Calculated properties

rev-vdW-DF2 run on WMoTe4 (Cm), sheet, 2 layers (remark: doubtful) finished: me* = 0.56 m₀
PBE run on ordered Sc0.5In0.5N (Pmmn, no. 59) finished: me* = 0.71 m₀
mBJ run on PbSc2SnO6 (R3) finished: me* = 0.94 m₀
r²SCAN+rVV10 run on Sn2GeZnO4 (Pm, no. 6), two-dimensional structure, 2 layers finished: me* = 0.89 m₀
PBEsol run on Rb2CdCl4 (I4/mmm) finished: me* = 0.48 m₀
optB88-vdW run on BiSbTe3 (P2/m, no. 10), two-dimensional structure, 1 layer finished: me* = 0.10 m₀
PBEsol run on ordered Na0.75Li0.25NbO3 (R3, no. 146) finished: me* = 1.02 m₀
PBE run on ordered ScTa0.5Nb0.5O4 (C2, no. 5) finished: me* = 2.21 m₀
PBE+D3 run on As2Se3 (C2/m) finished: me* = 0.21 m₀ [experimental value: As2Se3 (phase not stated): electron mass 0.36 m_e]
LDA run on Sc2AlGa3N6 (C2/m, no. 12) (remark: doubtful) finished: me* = 0.62 m₀
r²SCAN run on In2Ga4ScAlO12 (P1, no. 1) finished: me* = 0.29 m₀
non-SCC DFTB+LJ (tight binding) run on boron nitride (BN) (P-6m2, no. 187), two-dimensional structure, 1 layer finished: me* = 0.54 m₀
PBEsol run on BaAg2HfO4 (C2/m, no. 12) finished: me* = 0.51 m₀
RPBE run on LaLuO2Cl2 (Imma, no. 74) finished: me* = 2.63 m₀
r²SCAN run on Sc2S2Se (I-4m2, no. 119) finished: me* = 0.35 m₀
PBE+D3(BJ) run on ordered Sn0.75Si0.25S2 (C2/m, no. 12) finished: me* = 0.41 m₀
mBJ run on CsK3Ag4O4 (Imm2) finished: me* = 0.68 m₀
r²SCAN run on Ca2MgCdF8 (Pmm2) finished: me* = 0.63 m₀
PBE run on ordered YSc3Al0.5Ga0.5N5 (P1, no. 1) finished: me* = 0.27 m₀
r²SCAN run on ordered InAl0.5Ga0.5O3 (Cm, no. 8) finished: me* = 0.25 m₀
PBEsol+D3 run on GeS2 (P42/nmc), sheet, 2 layers finished: me* = 0.25 m₀
revPBE run on ordered GeTe0.25Se0.75, two-dimensional structure (remark: doubtful) finished: me* = 0.25 m₀
PBEsol run on Cd4ZnHgTe6 (Pm) finished: me* = 0.04 m₀
PBE run on ordered LiTa0.5Nb0.5O3 (R-3, no. 148) finished: me* = 0.64 m₀
LDA run on ordered Ba0.5Ca0.5ZrO3 (I-42m, no. 121) finished: me* = 1.00 m₀
PBEsol run on CaMg3CdO5 (Imm2, no. 44) finished: me* = 0.32 m₀
PBE run on Ga5AlP5N (Cm) (remark: doubtful: the gap is so narrow that the bands may be inverted) finished: me* = 0.11 m₀
PBEsol run on MgZn2Al2Si3N8 (Pm) finished: me* = 0.35 m₀
r²SCAN run on Li2PtH4 (I4/mmm, no. 139) finished: me* = 0.37 m₀
PBE run on ordered Cs2Sb1.5P1.5 (Cm, no. 8) finished: me* = 0.69 m₀
PBEsol run on Mg2HfSnO6 (R3, no. 146) finished: me* = 0.40 m₀
PBEsol run on CSiO4 (P321) finished: me* = 0.73 m₀